{"compound": "CSi", "space_group": "F-43m", "system": "Ge substituting for Si at the (110) antiphase boundary, with an in-plane translation away from the ideal structure, q = 0", "method": "r2SCAN", "remark": "not checked against measurements; the reference site may not be converged", "segregation energy (on the site nearest the fault plane, negative if bound) [eV]": -0.332}